non-crystalline In-Ga oxide of metal composition In:Ga = 1:5, metal with a share of the trapped electrons at interstitial H (charge -1; with two electrons trapped on metals) / r2SCAN (remark: such values missed their lab check; a learned potential made the glass; some sites may ionize in a larger cell; some sites aren't minima in HSE06; most sites include a lasting rearrangement of the glass; most sites are probably less stable than at charge +1) / ⁷¹Ga QCC magnitude (C_Q), avg. of 35 sites where the metal is Ga 23.8 MHz / lower end of the range of unsigned ⁷¹Ga quadrupole couplings C_Q at 35 such gallium sites 12.1 MHz / largest magnitude of the ⁷¹Ga quadrupole coupling constant C_Q over 35 sites where the metal is Ga 39.4 MHz / 1σ spread of the ⁷¹Ga NQCC (C_Q, absolute value) across 35 Ga-occupied sites 6.4 MHz / mean magnitude of the ⁷¹Ga quadrupole coupling constant C_Q over the 32 sites bonded to 3 O 23.9 MHz / mean magnitude of the ⁷¹Ga quadrupole coupling constant C_Q over the 3 sites bonded to 4 O 22.6 MHz